First-principles data

| formula | symmetry | case | method | remark | result |
|---|---|---|---|---|---|
| nickel monoaluminide (NiAl) | Pm-3m, #221 | in biaxial tension in (111), equal strains in the plane, free along its normal | RPBE | - | true stress averaged over the two in-plane directions at ε_biax = 0.8% 2.56 GPa; true stress averaged over the two in-plane directions at ε_biax = 2% 6.15 GPa; true stress averaged over the two in-plane directions at ε_biax = 4% 11.3 GPa; true stress averaged over the two in-plane directions at ε_biax = 6% 15.5 GPa; true stress averaged over the two in-plane directions at ε_biax = 8% 18.8 GPa |
| reaction Al(acac)(CH3)* → Al(acac)* + CH3* on Mo(110) | - | acac: acetylacetonate | optB88-vdW//rev-vdW-DF2 | this method puts whole depositions too far uphill | ΔrE for separately adsorbed species 0.15 eV |
| O vacancy in amorphous In–Zn–O with a cation ratio In:Zn of 1:5 | - | mean over samples | r2SCAN | a learned potential made the glass; not checked against measurements; the RPA puts such levels lower in energy; some of its traps are shallow in r2SCAN, and may ionise in a larger cell | defect level +2/0 below EC (positive = below the CBM), with each charge state at its minimum-energy site -0.55 eV |
| gas-phase dissociation Pd(allyl)(OH)⁺ → Pd(OH) + allyl⁺ | - | - | ωB97M-V//ωB97X-D3(BJ) | not checked against measurements; unsure, as CCSD(T) disagrees | fragmentation energy at 0 K 2.29 eV |
| uncovered W(110) vs. NH2/NH-terminated amorphous Si3N4 (4.3 and 4.3 per nm² respectively) | - | initial uptake of HfI4 after the inhibitor aniline (100 Pa; a full layer wherever it stays), precursor at 10 Pa | transition-state theory on optB88-vdW//r2SCAN+rVV10 (no better than guessing on published processes) | r2SCAN+rVV10 missed its lab check on sticking probabilities; first steps on ideal surfaces, not a film's selectivity; one patch of a glass that a learned potential made; the slab has a lower form; this approach missed its lab check on selectivity; uptake on Si3N4 may be too high; uptake on W(110) may be too high | log10 of the ratio of the uptake rate on W(110) to that on Si3N4 at 150 °C 0.0; log10 of the ratio of the uptake rate on W(110) to that on Si3N4 at 250 °C 0.0; log10 of the ratio of the uptake rate on W(110) to that on Si3N4 at 350 °C 0.0 |
| water-solvated Ti(OOH)(OH)2-NHTi(OH)3 | - | before any attack on the bond shown by the dash, its lowest tautomer has a proton moved | ωB97M-V/SMD//B3LYP-D4 | - | WBI of the Ti–N bond to the leaving group 0.58; IAO charge on the central Ti atom 1.51 e; intrinsic atomic orbital (IAO) charge of the departing nitrogen -0.94 e; energy of the highest occupied molecular orbital -10.706 eV; energy of the lowest unoccupied molecular orbital (which may be diffuse) 0.516 eV |
| rutile tin(IV) oxide | - | Ga–Sb complex (Ga_Sn–Sb_Sn), charge 0, atom: Sb with 6 O at 1.98 to 2.03 Å, part of the defect | PBEsol ΔSCF on r2SCAN geometries | such values missed their lab check, which had only other elements | Sb 3d XPS chemical shift vs. Sb on the Sn site (q = +1) -0.44 eV |
| fcc Cu(100) with a single S adatom per supercell | - | 102 Å² surface cell | r2SCAN + Boltzmann transport | this method missed its lab check | diffusivity of surface scattering, 1 - p (0 if perfectly specular) 0.387; thickness-normalized surface resistivity contribution, Δρ·t per surface, thick film 4.42 μΩ cm nm; diffuse scattering cross section per defect 38.9 Å²; added resistivity × thickness versus the clean surface, scaled to one defect per nm² 4.44 μΩ cm nm |
| the gas-phase dissociation NHCl2⁺ → NHCl⁺ + Cl | - | - | ωB97M-V//ωB97X-D3(BJ) | not checked against measurements; a ground state's spin is unsure | fragmentation energy at 0 K 3.00 eV |
| gaseous SiH2(tBu) | - | name: (tert-butyl)dihydridosilicon | ωB97M-V//ωB97X-D3(BJ) | - | Si 3p AO contribution to the ionized MO (vertical ionization) 76 %; Si 3s AO contribution to the ionized MO (vertical ionization) 8 %; C 2p AO contribution to the ionized MO (vertical ionization) 6 %; H 1s AO contribution to the ionized MO (vertical ionization) 6 %; r.m.s. radius of the orbital that loses an electron on vertical ionisation 1.7 Å |
| amorphous HfO2 with 6.7 OH/nm² | - | reaction BuSH → SBu* + H* (by S-H scission; BuSH = butanethiol), 1.19 nm² cell | HSE06-D3(BJ)//r2SCAN+rVV10 | not checked against measurements; one patch of a glass that a learned potential made; the product is barely a minimum | reaction energy before product desorption, relative to the separated reactants -0.99 eV |
| cubic yttrium sesquioxide | Ia-3, #206 | Y-site Si (Si_Y), charge +1, on the Y site with 6 O at 2.25 to 2.33 Å, atom: Y with 6 O at 2.20 to 2.68 Å, 4.0 Å from the defect | HSE06 ΔSCF on r2SCAN geometries | such values missed their lab check, which had only other elements | Y 3d binding energy shift with respect to the corresponding site in the pristine bulk 0.65 eV; Y 3d core-level shift with respect to the site-averaged pristine bulk value 0.63 eV |
| indium gallium zinc oxide (InGaZnO4) | P2/m, #10 | Li–N complex (Li_Zn–N_O), Ga and Zn ordered in rows, charge +1, spin 1/2, on the O site with 2 Ga and 2 Zn at a mean 2.03 Å, about C1 symmetry, nucleus: Li with 4 O at 1.85 to 2.05 Å, part of the defect, 3.1 Å from the atom with the most spin | HSE06 | this charge is never the stable one | isotropic hyperfine constant a(⁷Li) -0.07 MHz; axial component b of the ⁷Li hyperfine tensor (A∥ = A_iso + 2b) 0.65 MHz; nuclear quadrupole coupling constant of lithium-7 -0.11 MHz; integrated spin magnetization in the atom's Voronoi volume 0.000 electrons |
| amorphous SiO2 with 4.1 OH per nm² | - | W atom (in F4W; bonded to 4 F, and to 2 O of the surface) of the adsorbed product of the step O-H* + O-WF5* → (O)2WF4* + HF (earlier: WF6 binds at O-H and loses F as HF), coverage 0.69 per nm² | PBEsol ΔSCF on r2SCAN+rVV10 geometries | its lab check passed, but had no case like this; one small patch, and a learned potential made the glass; the surface is metastable, as it has a lower form; its calibration, in a metal, may not carry over; the product may have lower forms; less sure, as electrons probably drifted into a level that the hole pulls down; functionals disagree widely; less sure for a transition metal in a compound | BE(W 4f7/2) relative to E_vac of the surface prior to adsorption (single-line experimental calibration) 42.87 eV |
| bare Rh(111) | - | C atom (in C2H6Al; bonded to 3 H and Al, and to Rh of the surface) of reacted AlHMe2 (split into C2H6Al (on Rh) and H (on Rh)), coverage 1.01 per nm² | r2SCAN+rVV10 | other products may be lower | C–H bond length 1.10 Å; C–Al bond length 2.34 Å; adsorbate–substrate bond distance d(C–Rh) 2.14 Å; vertical position with respect to the top non-H surface atom prior to adsorption 2.3 Å |
| second transition state in the aqueous cleavage of the Si-N bond of Si(OH)3-NHSiH3 (a cluster model of silicon nitride) by HF with HCl | - | 3 further explicit waters, etchant at 1 mol/L, its parts already together, associative path; at this point: Si-N breaks | B3LYP-D4/C-PCM | - | interatomic distance r(Si-N) for the bond to the departing group 2.420 Å; abs(ν_imag) 152 cm⁻¹ |
| melt-quenched TaN film of about 15 Å thickness between two fcc Cu(111) crystals | - | the lowest in energy of 3 small samples, listed from the bottom up, close-packed rows parallel, the two leads aligned | LAK + Landauer transport | the same calculation in r2SCAN missed its lab check on sharp joins of pure metals; a learned potential made the glass | Sharvin-corrected specific resistance 6.71 fΩ m²; mean electron reflectivity 88.2 %; ballistic Landauer conductance per unit area 0.1314 ×10¹⁵ S/m² |
| amorphous Si3N4, surface groups: 4.3 NH2/nm² + 4.3 NH/nm² | - | reaction N-H* + MoCl5 → N-MoCl4* + HCl at a full inhibitor layer of HCOOH (bound by HCOOH + NH2* → CHO2* + NH3; 4.3 per nm²), less one molecule per cell,, 1.16 nm² cell, gas at 10 Pa | transition-state theory on r2SCAN+rVV10 | not checked against measurements; its edge-sharing tetrahedra may be unusually reactive; one patch of a glass that a learned potential made; the slab has a lower form; with estimated vibrations | Arrhenius activation energy at 400 °C, relative to the adsorbed state 1.35 eV; log10 of the prefactor of the reaction from the adsorbed state in s⁻¹ at 400 °C 13.2; log10 of the first-order rate constant for reaction of the adsorbed species, in s⁻¹, at 400 °C 3.1; decadic logarithm of the reverse reaction rate constant, k in s⁻¹, at 400 °C 4.6; log10 γ (γ = reaction probability per collision) at 400 °C -4.9 |
| 3C-SiC | F-43m | Bi on C's site, charge +1, no free-carrier scattering | PBEsol (partly with r2SCAN force constants) + T-matrix and Boltzmann transport | the same calculation in r2SCAN missed its lab check on dopants that give free carriers; the defect's scattering is probably a little low | phonon thermal conductivity at room temperature and a defect density of 1 × 10¹⁷ cm⁻³ 479 W/(m K); lattice thermal conductivity at room temperature for a defect concentration of 1 × 10¹⁸ cm⁻³ 454 W/(m K); kL (300 K, defect conc. 1e19 cm⁻³) 345 W/(m K); lattice contribution to the thermal conductivity at room temperature with 1 × 10²⁰ defects per cm³ 141 W/(m K) |
| aqueous cleavage of the Si-O bond of Si(CH=CH2)(OH)2-OSiH3 (a cluster model of a low-k film or a silane's monolayer) by water (helped by H3PO4) | - | 3 further explicit waters, etchant at 1 mol/L, associative path | ωB97M-V/SMD//B3LYP-D4 | this method missed its lab check; the change with temperature is unreliable | free energy of activation ΔG_act (80 °C, max. rise from reactants or any prior minimum) 103.8 kJ mol⁻¹; log10 of the per-bond transition state theory rate in s⁻¹ at 80 °C in 1 M etchant -2.5; free energy of activation ΔG_act (160 °C, max. rise from reactants or any prior minimum) 123.4 kJ mol⁻¹; log10 of the per-bond transition state theory rate in s⁻¹ at 160 °C in 1 M etchant -1.9 |
| ZrO2 | P42/nmc | Ga on Zr's site, in the growth that favours it most, with chemical potentials relative to the elements of -3.57 eV for Ga and -8.96 eV for Zr | r2SCAN with HSE06 band edges | not checked against measurements | charge-state +1 formation energy (EF at the VB maximum) 0.59 eV; charge-state 0 formation energy (EF at the VB maximum) 2.31 eV; charge-state -1 formation energy (EF at the VB maximum) 3.22 eV; charge-state -2 formation energy (EF at the VB maximum) 9.06 eV; charge-state -3 formation energy (EF at the VB maximum) 14.09 eV; formation energy ΔEf with the Fermi level at the center of the bandgap 0.36 eV |
| amorphous In-Zn oxide (In:Zn = 5:1) | - | In atom (neighbours O at 2.03, 2.09, 2.13, 2.16 and 2.23 Å; H at 2.03 Å; nearest metal In at 3.17 Å; 2.03 Å from the defect) at interstitial H (charge 0; as H on metal; nearest metals In at 2.0 Å, In at 2.1 Å, Zn at 3.1 Å, In at 3.2 Å and In at 3.5 Å) | LAK on r2SCAN geometries | a learned potential made the glass; the structure isn't a minimum in HSE06; this form is never the stable one in HSE06 | s-orbital spin population in the atom's PAW sphere -0.012 electrons; p component of the local spin magnetization in the PAW sphere -0.009 electrons; d contribution to the atomic spin moment inside the PAW sphere 0.020 electrons |
| otherwise H-covered Ge(110) | - | band of the bend of GeH bonded to three Ge (2 modes per cell) at the reacting site before the step GeH4(g) → GeH3* + H* (at two bonded surface atoms (bare Ge and bare Ge)), 1.4 nm² cell | rev-vdW-DF2 | - | intensity-weighted band centre (harmonic) 546 cm⁻¹ |
| amorphous Si2N2O with 1.7 NH2, 3.4 OH and 3.4 NH per nm² | - | recoil ejection of OH from the surface, kick along the outward normal to the group OH as a whole, which has 1 O-Si bond to the surface and whose O lies 1.02 Å below the highest atom, 1.18 nm² cell at 0 K | RPBE on r2SCAN geometries | not checked against measurements; a learned potential made the glass | frozen-fragment dissociation energy for loss of neutral OH 5.55 eV |